Simulation summary

barium aluminum tantalate (R-3m), Zn_Al (site 1 of 2), 1 of 4 replaced | DFT (PBEsol) (remark: doubtful) | net spin moment of the cell 0.252 μB | largest spin moment on one atom 0.027 μB
Cu2InO4 (I4_1/a), Cu_In (q = 0), 28-atom supercell | AM05 (remark: doubtful: the smearing may have much effect on the result) | net spin moment of the cell 0.000 μB | largest spin moment on one atom 0.001 μB
corundum-type gallium sesquioxide, Re_Ga, 1 of 16 replaced | rMS-RPBEl | net spin moment of the cell 2.075 μB
AlGaInP3 (Cc), V_Al (q = 0), 36-atom supercell | DFT (PBEsol) (remark: doubtful) | net spin moment of the cell 0.104 μB | largest spin moment on one atom 0.022 μB
In3Al4N7 (Imm2), neutral N vacancy (next to 3 Al and 1 In), 28-atom cell | DSH (remark: doubtful) | net spin moment of the cell 0.500 μB | largest spin moment on one atom 0.024 μB
PdS3Si (C2/m), Sb_Pd, 1 of 6 replaced | mTASK | net spin moment of the cell 1 μB | largest spin moment on one atom 0.511 μB
RbMnO2 (P-1), neutral O vacancy (site 4 of 6), 24-atom cell | DD-r2SCANH (remark: not the ground state; doubtful: a missing or small moment may come from starting with too little spin, or none) | net spin moment of the cell 24 μB | largest spin moment on one atom 3.928 μB
Hf4ZrS2Se8 (P3m1), Ta substituting for Hf (site 4 of 4), 1 in 12 | r2SCAN+rVV10 (remark: doubtful: the moment doesn't fit the electron count, so bands are partly filled on this k-mesh) | net spin moment of the cell 0.584 μB | largest spin moment on one atom 0.255 μB
hafnium germanate (C2/c), Na_Ge, 1 of 4 replaced | r2SCAN meta-GGA | net spin moment of the cell 3 μB | largest spin moment on one atom 0.535 μB
In2S2Se2Zn (P1), Cu_Zn, 1 of 5 replaced | DFT-LDA | net spin moment of the cell 0.989 μB | largest spin moment on one atom 0.248 μB
Br2I2Pt (C2/m), S_Br, 1 of 10 replaced | TASK | net spin moment of the cell 0.998 μB | largest spin moment on one atom 0.582 μB
ordered GaAs0.8Sb0.2 (I-4), As_i (q = 0), 40-atom supercell | DFT (PBEsol) (remark: doubtful: the moment doesn't fit the electron count, so bands are partly filled on this k-mesh) | net spin moment of the cell 0.524 μB | largest spin moment on one atom 0.091 μB